We ran DFT-r2SCAN on a Ga atom (bonded to 4 O; 3.84 Å from the defect) at interstitial H (charge -1; as H on metal; nearest metals Zn at 1.7 Å, In at 1.9 Å, Zn at 2.7 Å, In at 2.9 Å and Ga at 3.3 Å) in amorphous InGaZnO4 (remark: such values missed their lab check; a learned potential made the glass; usually not the lowest form at this charge; includes a lasting rearrangement of the glass) and found that its ⁷¹Ga C_Q is 12.4 MHz and its quadrupole asymmetry parameter η is 0.44.